Calculated properties

Task: estimate the HSE06-D3(BJ)//r2SCAN+rVV10 with a CCSD(T) cluster correction result for the etch step H(g) → H (on the site's own Si), with none of the surface's bonds parted (the first reaction of H• near the Si-Si chain bond of (*Si)(*SiF)2SiF) on Si(110), with one F on each top Si atom (1.25 nm² cell) (remark: not checked against measurements).
Answer: reaction energy from separated reactants to product -0.35 eV

Q: What does optB88-vdW//rev-vdW-DF2 give for the reaction CH2N* → HCN* + H* on Al-terminated D023-ZrAl3(110) (remark: not checked against measurements)?
A: The energy change of the surface reaction, each species adsorbed on its own is 0.66 eV.

Q: What does r2SCAN+rVV10//rev-vdW-DF2 give for the reaction SiH2Cl2* → SiHCl2* + H* on Si-terminated MnP-type RhSi(011) (axes b < a < c) precovered with 8.8 Cl per nm² (1.58 nm² cell) (remark: not checked against measurements; the layer rearranges into a higher form than its reference, and a lower one may exist; an adsorbed state may be short-lived)?
A: The energy change of the surface reaction, each species adsorbed on its own is -0.50 eV.

Task: estimate the HSE06-D3(BJ)//r2SCAN+rVV10 result for the reaction Cl* + H* → HCl(g) (recombinative desorption) at the two atoms of the upper terrace's last dimer (Ge-Cl and Ge-H) on stepped Si(001)-(2×1) with rebonded SB steps, H-terminated except at the reaction site (4.73 nm² cell) (remark: not checked against measurements).
Answer: reaction energy including product desorption 2.15 eV

Q: What does r2SCAN+rVV10 give for the reaction SiCl3* + H* → SiCl2* + HCl(g) (elimination from an adsorbed fragment; the group's Cl leaves with the other site's H, and its Si atom bonds to that site) at the two atoms of one dimer (Ge-SiCl3 and Ge-H) on hydrogen-passivated (2×1) reconstruction of the germanium (001) surface, outside the reaction site (2.56 nm² cell) (remark: not checked against measurements)?
A: The reaction energy including product desorption is 2.13 eV, the energy of reaction to the adsorbed products (desorption not included) is 1.86 eV and the E$_{des}$ of the gaseous product is 0.27 eV.

Task: estimate the optB88-vdW//rev-vdW-DF2 result for the reaction Al(dmap)(CH3)2* → Al(dmap)(CH3)* + CH3* on Al/Cu-terminated η2-CuAl(001) (axes b < c < a) (dmap: 1-dimethylamino-2-propoxide) (remark: this method puts whole depositions too far uphill).
Answer: energy change of the surface reaction, each species adsorbed on its own -0.32 eV

Task: estimate the RPBE//rev-vdW-DF2 result for the dissociation of adsorbed O$_{3}$ into adsorbed O$_{2}$ and O on CH$_{2}$CHCH$_{2}$-precovered Ir(211) (1.8 CH$_{2}$CHCH$_{2}$ per nm²) (1.09 nm² cell) (remark: not checked against measurements; a stray imaginary mode, so a lower structure may lie near; an adsorbed state may be short-lived; it may split as it lands).
Answer: energy change of the surface reaction, each species adsorbed on its own -2.77 eV

Task: estimate the rev-vdW-DF2 result for the loss of one H atom from adsorbed CH$_{3}$CH$_{2}$C to the Si/Ti-terminated Ti$_{5}$Si$_{3}$(0001) surface, leaving CH$_{3}$CHC* and H* (remark: not checked against measurements; the program warned about an electronic state).
Answer: energy change of the surface reaction, each species adsorbed on its own -0.86 eV

Task: estimate the RPBE//rev-vdW-DF2 result for the step in which adsorbed CHCHCHCCHCH and adsorbed O react to give adsorbed CHCHCCHCHC and adsorbed OH on Rh(100) (remark: not checked against measurements).
Answer: energy change of the surface reaction, each species adsorbed on its own -0.26 eV

Q: What does optB88-vdW//rev-vdW-DF2 give for the bond-breaking step CHCHCHCHC* → CHCHC* + C$_{2}$H$_{2}$* on C54-TiSi$_{2}$(131) (a < b < c) terminated in Si/Ti (remark: not checked against measurements)?
A: The energy change of the surface reaction, each species adsorbed on its own is -0.06 eV.

Task: estimate the r2SCAN+rVV10//rev-vdW-DF2 result for the reaction MoO2(acac)2* + O* → MoO2(CH3C(O)CHC(CH2)O)(acac)* + OH* on Mo(321) (acac: acetylacetonate) (remark: this method puts whole depositions too far uphill).
Answer: energy change of the surface reaction, each species adsorbed on its own -0.85 eV

Q: What does r2SCAN on r2SCAN+rVV10 geometries give for the reaction Si-O + H2 → Si-H + H-O of one molecule with one Si-O bond in bond-switching model of amorphous SiO$_{2}$ at normal density (at one 1.6 Å bond picked as typical, with the attacked Si bonded to 4 O, and the leaving O to 2 Si at an angle of 147° to the bond) (remark: the same calculation in r2SCAN+rVV10 missed its lab check on reaction energies; the glass is a bond-switching model)?
A: The ΔE$_{r}$ with respect to the isolated gas molecule and the empty glass host (exothermic if < 0) is 1.61 eV.

Q: What does HSE06-D3(BJ)//r2SCAN+rVV10 give for the reaction O-H* + SiH2(NEt2)2 → O-SiH2(NEt2)* + HNEt2 (first ligand exchange) on hydroxylated wurtzite ZnO(10$\bar{1}$0) with 3.0 singly coordinated (terminal) OH, 3.0 bridging OH and 3.0 H$_{2}$O per nm² (1.34 nm² cell) (remark: not checked against measurements; the by-product is still bonded)?
A: The reaction energy ΔE, separated reactants → adsorbed products (before desorption) is -0.65 eV and the E$_{des}$ of the gaseous product is 0.83 eV.

Q: What does r2SCAN on r2SCAN+rVV10 geometries give for the reaction Si-O + HBr → Si-Br + H-O of one molecule with one Si-O bond in amorphous SiO$_{2}$ with one OH group per six Si atoms (Si$_{36}$O$_{75}$H$_{6}$ model) (at one 1.61 Å bond picked for a low product, with the attacked Si bonded to 4 O, and the leaving O to 2 Si at an angle of 141° to the bond) (remark: the same calculation in r2SCAN+rVV10 missed its lab check on reaction energies; the glass is a bond-switching model)?
A: The ΔE$_{r}$ with respect to the isolated gas molecule and the empty glass host (exothermic if < 0) is 0.20 eV.

Q: What does r2SCAN+rVV10//rev-vdW-DF2 give for CH$_{3}$CH(CH$_{3}$)NH$_{2}$(ads) → CH$_{3}$CH(CH$_{3}$)NH(ads) + H(ads) on Al-terminated Ni$_{2}$Al$_{3}$(10$\bar{1}$1) (remark: not checked against measurements)?
A: The energy change of the surface reaction, each species adsorbed on its own is -0.96 eV.

Task: estimate the r2SCAN+rVV10 result for the reaction Cl* + H* → HCl(g) (recombinative desorption) at two bonded surface atoms (C-Cl and C-H) on otherwise H-covered diamond(110) (1.07 nm² cell) (remark: not checked against measurements).
Answer: reaction energy including product desorption 2.43 eV, energy of reaction to the adsorbed products (desorption not included) 2.24 eV and E$_{des}$ of the gaseous product 0.19 eV

Task: estimate the r2SCAN+rVV10 result for the reaction Si-Si + NH3 → Si-NH2 + H-Si of one molecule with one Si-Si bond in silicon-rich hydrogenated amorphous silicon nitride (SiN:H) with 13% H (modelled as Si52N56H16) (lowest found in a search over such bonds) (remark: this method missed its lab check on reaction energies; the glass is a bond-switching model).
Answer: ΔE$_{r}$ with respect to the isolated gas molecule and the empty glass host (exothermic if < 0) -2.47 eV

Task: estimate the rev-vdW-DF2 result for the elementary step Al(CH$_{3}$)$_{2}$(ads) + CuI(ads) → Al(CH$_{3}$)$_{2}$I(ads) + Cu(ads) on θ-CuAl$_{2}$(101) (Al/Cu termination) (remark: this method puts whole depositions too far uphill; an adsorbate has partly split).
Answer: energy change of the surface reaction, each species adsorbed on its own 0.05 eV

Task: estimate the r2SCAN+rVV10//rev-vdW-DF2 result for the loss of one H atom from adsorbed Hf(NH$_{3}$)I$_{4}$ to the Hf/N-terminated HfN(100) surface, leaving Hf(NH$_{2}$)I$_{4}$* and H* (remark: this method puts whole depositions too far uphill).
Answer: energy change of the surface reaction, each species adsorbed on its own -0.66 eV

Task: estimate the rev-vdW-DF2 result for the reaction (Cp)* → cyclo[CCHCHCHCH]* + H* on Cu(111) (remark: not checked against measurements).
Answer: energy change of the surface reaction, each species adsorbed on its own 1.16 eV

Q: What does RPBE//rev-vdW-DF2 give for dissociation of adsorbed Al(acac)(CH$_{3}$)$_{2}$ into adsorbed Al(acac)(CH$_{3}$) and CH$_{3}$ on Pt(111) (acac: acetylacetonate) (remark: this method puts whole depositions too far uphill; a bond is so stretched that an adsorbate may be little more than its pieces)?
A: The energy change of the surface reaction, each species adsorbed on its own is -1.65 eV.

Task: estimate the RPBE//r2SCAN+rVV10 result for the reaction O-H* + O-InMe(dmp)* → (O)2In(dmp)* + CH4 (later ligand exchange; following O-H* + InMe2(dmp) → O-InMe(dmp)* + CH4; the grafted In is bonded to one O and one OH of the surface; dmp = 3-dimethylaminopropyl) on hydroxylated bixbyite In2O3(111), with 3.4 bridging OH per nm² (1.78 nm² cell) (remark: not checked against measurements; may be largely strain).
Answer: reaction energy including product desorption 0.96 eV, energy of reaction to the adsorbed products (desorption not included) 1.06 eV and E$_{des}$ of the gaseous product -0.10 eV

Task: estimate the HSE06-D3(BJ)//r2SCAN+rVV10 result for the ligand transfer F* + Hacac → acac* + HF, which hands acac to a top Ga atom (originally bonded to 3 N and 3 F) on GaN(0001) with F at three quarters of a monolayer relative to the top Ga layer (1.40 nm² cell) (remark: not checked against measurements; other bonds change too; the polar slab has an unscreened field).
Answer: net reaction energy including product desorption, relative to the separated reactants -1.77 eV, reaction energy before product desorption, relative to the separated reactants -3.00 eV and desorption energy (E$_{des}$) of the gas-phase product 1.22 eV

Q: What does rev-vdW-DF2 on r2SCAN+rVV10 geometries give for the reaction Si-CH3 + H2S → Si-SH + CH4 of one molecule with one Si-CH3 bond in p-OSG (SiCOH) with 2 CH3 per 3 Si (cell composition Si$_{27}$C$_{18}$O$_{45}$H$_{54}$) (at one 1.84 Å bond picked for a low transition state, with the attacked Si bonded to 3 O and 1 C, and the leaving C to 3 H and 1 Si at angles of 111°, 111° and 111° to the bond) (remark: the same calculation in r2SCAN+rVV10 missed its lab check on reaction energies; the glass is a bond-switching model)?
A: The net reaction energy (zero at infinitely separated molecule and glass, byproduct evolved as free gas, exothermic negative) is -0.66 eV.